Q: What does r²SCAN on HSE06 geometries give for Mg on Al's site next to a vacancy of Al in wurtzite AlN (P63mc) (charge -1, spin 3/2, about Cs symmetry)?
A: The total spin-up minus spin-down population of the Al atoms is 0.01 electrons, the total spin-up minus spin-down population of the Mg atoms is 0.00 electrons and the total spin-up minus spin-down population of the N atoms is 2.99 electrons.

Task: estimate the DD-PBE0 on HSE06 geometries result for a gallium–lanthanum defect pair (Ga_Al–La_Al) in corundum (Al2O3) (defect charge +1, electron spin 1/2, point symmetry ~C1).
Answer: total spin-up minus spin-down population of the Al atoms -0.01 electrons, total spin-up minus spin-down population of the Ga atoms -0.01 electrons, total spin-up minus spin-down population of the La atoms 0.02 electrons and total spin-up minus spin-down population of the O atoms 1.00 electrons

Q: What does HSE06 hybrid DFT give for an aluminum–lanthanum defect pair (Al_Zr–La_Zr) in ordered Hf0.5Zr0.5O2 (Pc) (polar orthorhombic phase, alternating Hf/Zr (001) layers, charge state -1, S = 1/2, approximately C1 symmetry) (remark: this charge is never the stable one)?
A: The total spin-up minus spin-down population of the Al atoms is -0.01 electrons, the total spin-up minus spin-down population of the Hf atoms is -0.01 electrons, the total spin-up minus spin-down population of the La atoms is 0.02 electrons, the total spin-up minus spin-down population of the O atoms is 1.01 electrons and the total spin-up minus spin-down population of the Zr atoms is -0.01 electrons.